With optB86b-vdW, we obtain for monoclinic AsS3Se2Zr4 (space group C2/m) (remark: doubtful: it includes the strain energy of another functional's geometry) an energy of mixing from Zr4AsSe5 and Zr4AsS5 in the C2/m structure of -13.93 meV/atom.
Calculations on Zr4AsSe3S2 (space group C2/m) with optB86b-vdW (remark: doubtful: it includes the strain energy of another functional's geometry) yield an energy of mixing from Zr4AsSe5 and Zr4AsS5 in the C2/m structure of -3.520 meV/atom.